First-principles data

PBE+D3 gives In3GaAl2N6 (Cm) (-1% biaxial strain in the (100) plane) an orientationally averaged effective hole mass (harmonic average) of 0.340 m_0.

LAK predicts that Hf<sub>2</sub>O<sub>9</sub>SnSr<sub>3</sub> (P4/mmm, No. 123) (under 2.5 GPa pressure) has an orientationally averaged effective hole mass (harmonic average) of 1.345 m_0.

SCAN gives CaO<sub>6</sub>PbZr<sub>2</sub> (P4/mmm, No. 123) (remark: doubtful) an orientationally averaged effective hole mass (harmonic average) of 1.814 m_0.

DFT-PBE gives F<sub>6</sub>K<sub>2</sub>Sn (P-3, No. 147) (remark: doubtful) an orientationally averaged effective hole mass (harmonic average) of 6.490 m_0.

DFT-PBE gives BaAl2ZrO6 (P4/mmm) an orientationally averaged effective hole mass (harmonic average) of 0.811 m_0.

DFT-r2SCAN predicts that a free-standing 2D crystal of Bi<sub>2</sub>Se<sub>3</sub> (remark: doubtful: two programs disagree under PBEsol) has an orientationally averaged effective hole mass (harmonic average) of 0.875 m_0.

rev-vdW-DF2 gives Mo4SSe7 (P3m1) (-1% biaxial strain in the (0001) plane) an orientationally averaged effective hole mass (harmonic average) of 1.382 m_0, a strain-induced change in total energy of 2.977 meV atom⁻¹ and a mean biaxial stress (tension positive) of -2.275 GPa.

DFT-PBEsol gives BiO<sub>6</sub>Sr<sub>2</sub>Ta (Pmm2, No. 25) (remark: doubtful) an orientationally averaged effective hole mass (harmonic average) of 1.156 m_0.